| Crystal | Space group | System | Functional | Remark | Substitution energy E_sub [eV] |
|---|---|---|---|---|---|
| AsIn₆P₅ | #21 | magnesium-for-indium substitution (MgIn) (next to 1 As and 3 P), substitution level 1/12 | LDA | doubtful: it includes the strain energy of another functional's geometry | 0.10 |
| TiMo3C2N2 | P-3m1 | S substituting for C, 1 in 8 | r2SCAN | doubtful: it includes the strain energy of another functional's geometry | 0.28 |
| Mn₂Ni₃Pd₃ | #115 | copper-for-manganese substitution (CuMn) (next to 4 Ni and 8 Pd), substitution level 1/8 | MACE-MPA-0 (machine-learned potential) | - | 0.50 |
| Au₅Sn | #155 | cadmium-for-tin substitution (CdSn), substitution level 1/4 | PBE+D3(BJ) | doubtful: it includes the strain energy of another functional's geometry | -0.24 |
| Ge₆Si₅Sn | #156 | gallium-for-silicon substitution (GaSi) (site 3 of 5), substitution level 1/15 | PET-OMat-S (machine-learned potential) | - | -0.08 |
| β-MoSi₂ | - | antimony-for-silicon substitution (SbSi), substitution level 1/18 | LDA | doubtful: it includes the strain energy of another functional's geometry | 2.91 |
| HfReS₂Se₂ | #187 | arsenic-for-selenium substitution (AsSe), +2.4% biaxial strain in the (0001) plane (indexed on the ordered cell), 1 in 8 | PBE | doubtful: it includes the strain energy of another functional's geometry | 1.99 |
| Si₃Sn | #156 | gallium-for-tin substitution (GaSn), substitution level 1/9 | r2SCAN+rVV10 | doubtful: it includes the strain energy of another functional's geometry | -0.44 |
| GeSiO4 | Cmmm | F substituting for O (next to 1 Ge and 2 Si), 1 in 16 | PBEsol | doubtful | 2.09 |
| 2H-WSe2 | P63/mmc | As substituting for Se, 1 in 16 | PET-OMat-S (machine-learned potential) | doubtful: it includes the strain energy of another functional's geometry | 1.17 |
| Al₅As₃P₂ | #160 | lead-for-aluminum substitution (PbAl) (site 3 of 5), substitution level 1/15 | r2SCAN | - | 2.52 |
| Ga₂In₂Se₃Te | #156 | chlorine-for-selenium substitution (ClSe) (site 3 of 3), substitution level 1/12 | PBE+D3 | doubtful: it includes the strain energy of another functional's geometry | 0.24 |
| Bi2Sb2SeTe5 | - | Sn substituting for Sb (next to 1 Se and 5 Te) in a sheet, 1 in 4 | PBE | doubtful: it includes the strain energy of another functional's geometry | 0.00 |
| GeN₈Si₃Sn₂ | #44 | gallium-for-silicon substitution (GaSi) (4-fold site), substitution level 1/6 | r2SCAN | doubtful: it includes the strain energy of another functional's geometry | 1.92 |
| HfTi4N5 | R-3m | C substituting for N (site 2 of 3), 1 in 20 | PBEsol | doubtful | 1.72 |
| Al₂GaInSb₄ | #16 | cadmium-for-aluminum substitution (CdAl) (6-fold site), substitution level 1/8 | PBEsol | - | -0.11 |
| Mo₂SSe₃ | #156 | iodine-for-sulfur substitution (IS), substitution level 1/4 | MS2 | doubtful: it includes the strain energy of another functional's geometry | 1.85 |
| BaCaNb2O6 | P4mm | Sr substituting for Ca, 1 in 4 | PBE | - | -0.42 |
| SSeTe₂Zr₂ | #156 | arsenic-for-tellurium substitution (AsTe) (site 1 of 2), substitution level 1/8 | LDA | doubtful: it includes the strain energy of another functional's geometry | 0.91 |
| CoNi3Si4 | Pm | Al substituting for Si (site 3 of 4), 1 in 16 | MACE-MPA-0 (machine-learned potential) | - | 0.12 |
| As₄HfMg₂Si | #82 | indium-for-silicon substitution (InSi), substitution level 1/4 | PBE | doubtful: it includes the strain energy of another functional's geometry | 0.69 |
| cubic perovskite O₃SrTi | - | iron-for-titanium substitution (FeTi), substitution level 1/8 | PBE | doubtful: it includes the strain energy of another functional's geometry | 6.12 |
| CdI2-type Br₂Mg | #164 | selenium-for-bromine substitution (SeBr), -0.5% biaxial strain in the (0001) plane, 1/18 doping | MACE-MPA-0+D3(BJ) (machine-learned potential) | - | 2.02 |
| BrSbSe | #62 | iodine-for-bromine substitution (IBr), substitution level 1/8 | PET-OMat-S+D3(BJ) (machine-learned potential) | - | 0.33 |
| rock-salt ZrN | Fm-3m | F substituting for N, 1 in 16 | RPBE | doubtful: it includes the strain energy of another functional's geometry | 0.26 |
| LiZnSb | Cmc21 | Ga substituting for Zn, 1 in 8 | PBE | doubtful: it includes the strain energy of another functional's geometry | 0.39 |
| Al₂AsGa₂Sb₃ | #160 | silicon-for-aluminum substitution (SiAl) (site 1 of 2), substitution level 1/8 | PBEsol | - | 1.14 |
| Au₃Cu | #123 | cadmium-for-copper substitution (CdCu), substitution level 1/8 | LDA | doubtful: it includes the strain energy of another functional's geometry | -0.04 |
| MoSeTe₃W | #156 | bromine-for-selenium substitution (BrSe), substitution level 1/4 | PBEsol | doubtful: it includes the strain energy of another functional's geometry | 0.88 |
| Hg₃S₂Te | #5 | selenium-for-sulfur substitution (SeS), substitution level 1/8 | revPBE+D3 | - | 0.34 |
| CNZr₂ | #47 | oxygen-for-nitrogen substitution (ON), +3% equibiaxial strain in (100) ∥ cubic {110}, replacing 1 in every 8 | PBE | doubtful: it includes the strain energy of another functional's geometry | -1.45 |
| GeN₄Si₂ | #6 | aluminum-for-silicon substitution (AlSi) (site 4 of 4), substitution level 1/8 | PBE | - | 1.11 |